DFT results

1. the aqueous reaction H2O2 + Nb(O)(OH)2(NHNb(O)(OH)2) → Nb(O)(OH)2(NH2) + Nb(O)(OH)2(OOH), undissociated molecules at 1 mol/L in pure water, no explicit solvent: r2SCAN-D4/SMD//B3LYP-D4 (remark: checked against only a few measurements) ΔG<sub>rxn</sub> at 25 °C -59.7 kJ mol⁻¹
2. antipolar orthorhombic Hf<sub>0.5</sub>Zr<sub>0.5</sub>O<sub>2</sub> (Pbca) with 12.5 cat.% Gd, 6.25 cat.% Ti and charge-compensating oxygen vacancies (3.12% of O sites), fully relaxed, single Hf<sub>13</sub>Zr<sub>13</sub>Gd<sub>4</sub>Ti<sub>2</sub>O<sub>62</sub> SQS: r2SCAN+rVV10 effective coordination number of titanium 5.2, mean bond length of titanium atoms 1.938 angstrom, effective coordination number of oxygen 3.3, mean bond length of oxygen atoms 2.127 angstrom
3. gas-phase reaction B(SiH3)Cl2 → B(SiH3)Cl + Cl: ωB97M(2)//PBE0-D3(BJ) (remark: not checked against measurements) BDE at 298 K 495.5 kJ mol⁻¹
4. gas-phase ion-pair formation e⁻ + NiCl2(NMe3) → NiCl(NMe3)⁺ + Cl⁻ + e⁻: r2SCAN-D4//ωB97X-D3(BJ) (remark: not checked against measurements) thermochemical threshold at 0 K 7.26 eV
5. clean a-HfO<sub>2</sub> surface, reaction MoO2Cl2 → MoO2Cl* + Cl*, supercell area of 1.19 nm²: HSE06-D3(BJ)//r2SCAN+rVV10 (remark: not checked against measurements; one patch of a glass that a learned potential made; the path is probably at a poor site) reaction energy before product desorption, relative to the separated reactants -3.00 eV
6. amorphous InGaZnO<sub>4</sub> with a low mass density of 5.24 g cm⁻³, Ga atom (bonded to 5 O; 2.68 Å from the defect) at an O vacancy (charge +2; the missing O was bonded to 2 Ga and 1 Zn; nearest metals Zn at 2.3 Å, Ga at 2.5 Å, Ga at 2.7 Å, In at 3.3 Å and Ga at 3.8 Å): HSE06 on r2SCAN geometries (remark: such values missed their lab check; a learned potential made the glass; includes a lasting rearrangement of the glass) gallium-71 quadrupolar coupling C_Q 25.8 MHz
7. hydroxylated α-Al<sub>2</sub>O<sub>3</sub>(0001) with 15.3 bridging OH/nm², reaction O-H* + TiCl4 → O-TiCl3* + HCl (first ligand exchange), surface supercell of 1.37 nm²: transition-state theory on ωB97M-V//r2SCAN+rVV10 (remark: r2SCAN+rVV10 missed its lab check on barriers; the products lie above the transition state) log k (base 10, s⁻¹) relative to an intermediate as the starting state, T = 100 °C 5.0, log k (base 10, s⁻¹) relative to an intermediate as the starting state, T = 200 °C 6.8, log k (base 10, s⁻¹) relative to an intermediate as the starting state, T = 300 °C 7.9, log k (base 10, s⁻¹) relative to an intermediate as the starting state, T = 400 °C 8.7
8. trimethyl(pyrrolidino)silane adsorbed on hydroxylated monoclinic ZrO2(-111), with 4.5 bridging OH per nm², coverage 0.75 per nm², intact: ωB97M-V//r2SCAN+rVV10 (remark: not checked against measurements) E<sub>ads</sub> (negative for stable adsorption) -1.07 eV
9. amorphous In-Zn-O with In:Zn = 1:3, Zn atom (bonded to 4 O; 3.58 Å from the defect) at an O vacancy holding two H (charge 0; as two H on metals; the missing O was bonded to 1 In and 3 Zn; nearest metals Zn at 2.1 Å, Zn at 2.1 Å, Zn at 2.3 Å, In at 2.3 Å and Zn at 3.2 Å): r²SCAN (remark: not checked against measurements; a learned potential made the glass; with the core hole its sign may differ) initial-state chemical shift of the Zn 1s binding energy from its mean in the defect-free film -0.14 eV, initial-state zinc 1s core-electron binding energy minus that of the same atom without the defect 0.10 eV
10. one platinum atom incorporated on the cobalt sublattice of CoSi at 0.1 Å below the Co/Si-terminated (100) face: rev-vdW-DF2 Pt height above the topmost atoms of the clean surface 0.14 angstrom, Pt offset from the lattice site 0.19 angstrom, nearest Pt–Si separation 2.40 angstrom, nearest Pt–Co separation 2.77 angstrom, Pt Bader charge -1.24 e, maximum atomic displacement d<sub>max</sub> in the host 0.13 angstrom
11. two-atom system of uncharged Pd and Hf in free space, head-on approach along the lowest potential curve found, at the stated c.m. energy: scalar-relativistic Hartree-Fock (remark: not checked against measurements; lacks spin-orbit coupling, which matters here) distance of closest approach at 1 eV 1.984 angstrom, distance of closest approach at 3 eV 1.844 angstrom, distance of closest approach at 10 eV 1.639 angstrom, distance of closest approach at 30 eV 1.422 angstrom, distance of closest approach at 100 eV 1.168 angstrom
12. Mg-doped monoclinic ZrO<sub>2</sub> (P21/c) with Mg on 3.12% of cation sites and charge-compensating vacancies on 1.56% of O sites, epitaxially strained to the (111) plane of the polar phase at 0% biaxial strain, in its own lowest-energy orientation, single Zr<sub>31</sub>MgO<sub>63</sub> SQS: r2SCAN+rVV10 (remark: not checked against measurements; the monoclinic phase is strongly distorted) energy relative to the polar o-phase (Pca2_1) film 41.0 meV per formula unit
13. monoclinic (P21/c) ZrO2 with Ce on 6.25% of the cation sites, clamped to the polar phase's (001) plane at +3% biaxial strain, in its own lowest orientation, one quasi-random Zr30Ce2O64 cell: r2SCAN+rVV10 density ρ 5.795 g/cm^3, effective polar phonon wavenumber 333 1/cm
14. RuAl [Pm-3m], F trapped at a vacancy of Ru, F next to 2 Al and 2 Ru: PBEsol on rescaled r2SCAN geometries (remark: not checked against measurements) binding energy E<sub>b</sub> between the vacancy and the F interstitial (zero-point vibrations omitted, positive if binding is favourable) 3.13 eV, E<sub>b</sub>(F–vacancy) for interstitial F (positive = bound, incl. r²SCAN ZPE) 3.15 eV
15. rutile TiO<sub>2</sub> with 2 Ti replaced by Sc and 1 oxygen vacancy in a supercell of 16 formula units, most stable configuration found, fully relaxed cell, P1 symmetry, parent rutile axes a ≤ b, monodomain response at 0 K and fixed strain: r2SCAN+rVV10 with PBEsol's Born charges and ε∞ (remark: this method missed its lab check; the rutile cell can't hold a distortion that may lower it; a very soft mode makes the permittivity uncertain along one axis; the cell is polar, so this may be a frozen ferroelectric's response; undoped rutile TiO2 comes out much too soft) lowest principal value of the static dielectric constant κ 39.2, intermediate principal static dielectric constant 95.8, maximum principal static relative permittivity 319
16. Br adatom on Al/Sc-terminated Al<sub>3</sub>Sc(111) at an initial N coverage of 12.1 nm⁻², A = 1.16 nm²: rev-vdW-DF2 (remark: the surface itself rearranges; the layer rearranges into a lower form than its reference; an adsorbed state may be short-lived; the layer has a lower arrangement that the search missed; may include a further rebuilding of the surface) q<sub>ads</sub> (Bader) -0.80 e, ΔWF on adsorption 0.31 eV, top harmonic vibrational frequency of the adsorbed species 160 1/cm